DFT (r2SCAN) predicts that Sr2Au2PAs [P-6m2] (-1.2% uniaxial strain along [11-20]) has a calculated energy gap of 0.00 eV.
rSCAN predicts that RuAl3 [P63/mmc] has a calculated energy gap of 0.00 eV.
PBEsol+D3(BJ) gives C3H5AuClN [No. 11] a calculated energy gap of 3.70 eV.
MS2 gives BaPtTeS6 [P312] a calculated energy gap of 0.87 eV.